According to r²SCAN with HSE06's shift, amorphous In71Ga29 oxide (remark: a learned potential made the glass) has an index of refraction (n) for 633 nm light of 2.070. According to r²SCAN+rVV10, a-GeAsSeS (atomic ratio Ge:As:Se:S = 34:14:23:29) (remark: a learned potential made the glass) has a density of 3.948 g/cm³, a Young modulus of 24.6 GPa, a mean coordination number (MCN) of 2.78, a mean nearest-neighbour bond distance of 2.357 Å and a formation energy per atom of -0.156 eV/atom. At the r²SCAN with HSE06's shift level, amorphous As32Ge25Te28Se15 (remark: a learned potential made the glass) shows an index of refraction (n) for 1550 nm light of 3.953. At the r²SCAN+rVV10 level, amorphous Ge21S79 (remark: a learned potential made the glass) shows a density of 2.438 g/cm³, a Young modulus of 10.4 GPa, a mean coordination number (MCN) of 2.42, a mean nearest-neighbour bond distance of 2.183 Å and a formation energy per atom of -0.154 eV/atom. According to r²SCAN with HSE06's shift, a-Hf–Ba–Al–O (17.4 at.% Hf, 11.2 at.% Ba, 10.1 at.% Al and 61.2 at.% O) (remark: a learned potential made the glass) has a calculated Tauc bandgap Eg of 5.60 eV and an index of refraction (n) for 633 nm light of 1.876. According to r²SCAN with HSE06's shift, amorphous Ta68Al16Zr16 oxide (remark: a learned potential made the glass) has a calculated Tauc bandgap Eg of 4.68 eV and an index of refraction (n) for 633 nm light of 2.082. At the r²SCAN+rVV10 level, a-Ti–Al–Ge–O (17.4 at.% Ti, 12.8 at.% Al, 5.3 at.% Ge and 64.5 at.% O) (remark: a learned potential made the glass) shows a density of 3.806 g/cm³, a Young modulus of 125 GPa, an average coordination number of the cations of 5.04, a mean nearest-neighbour bond distance of 1.874 Å and a formation energy per atom of -3.01 eV/atom. According to DFT (r2SCAN), a-Si–B–O–N (28.7 at.% Si, 10.6 at.% B, 35.2 at.% O and 25.5 at.% N) (remark: a learned potential made the glass) has a low-frequency dielectric constant of 5.22.